Simulation summary

We ran DFT (r2SCAN) on EuLiP4O12 (space group C2/c, #15) and found that its vibrational contribution to the free energy at 50 K is 97 meV per atom, its vibrational contribution to the free energy at 100 K is 96 meV per atom, its vibrational contribution to the free energy at 200 K is 88 meV per atom, its vibrational contribution to the free energy at 298 K is 75 meV per atom, its vibrational contribution to the free energy at 600 K is 3 meV per atom and its vibrational contribution to the free energy at 1000 K is -142 meV per atom.